Task: estimate the transition-state theory on rev-vdW-DF2//r2SCAN+rVV10 result for bis(cyclopentadienyl)dimethylhafnium adsorbed on a full inhibitor layer of ethanol (bound by EtOH → C2H5O* + ½ H2; 6.7 per nm²) on pristine W(110) (supercell area 1.48 nm², p$_{gas}$ = 10 Pa) (remark: not checked against measurements; with estimated vibrations).
Answer: common logarithm of the fraction of sites occupied by the intact molecule at equilibrium at 250 °C, disregarding reactions -9.6

Q: What does transition-state theory on HSE06-D3(BJ)//r2SCAN+rVV10 give for tricarbonyl(1,3-cyclohexadiene)ruthenium adsorbed on a full inhibitor layer of butylphosphonic acid (bound by BuPO3H2 + OH* → PC4H10O3* + H2O; 3.4 per nm²) on amorphous SiO2 with 4.1 OH per nm² (1.45 nm² cell, gas at 10 Pa) (remark: not checked against measurements; one patch of a glass that a learned potential made; the slab has a lower form; with estimated vibrations)?
A: The common logarithm of the fraction of sites occupied by the intact molecule at equilibrium at 250 °C, disregarding reactions is -8.8.